Simulation summary

Al2Ca3As4 (No. 15) by DFT (r2SCAN) => crystallographic density D_x 3.61 g/cc, signed distance to the hull of all other phases (positive above) -23 meV atom⁻¹, cohesive energy per atom 3.92 eV/atom; vs expt.: density = 3.71 g/cm³ (X-ray density, X-ray diffraction)
ErAs(100) on Ti8C5(01-12) by r2SCAN+rVV10 => work of separation 1.81 J/m², shortest interatomic distance across the interface 2.50 Å, contact potential difference Φ(ErAs) − Φ(Ti8C5) 0.410 eV
SrZn2P2(0001) on t-HfO2(101) by r2SCAN+rVV10 => work of separation 0.834 J/m², shortest interatomic distance across the interface 2.00 Å, interfacial dipole 0.259 eV
FeSi(100)/AgGaSe2(101) by r2SCAN+rVV10 with HSE06 band edges => valence band lineup (FeSi measured from AgGaSe2) 0.546 eV, conduction band lineup (FeSi measured from AgGaSe2) 0.613 eV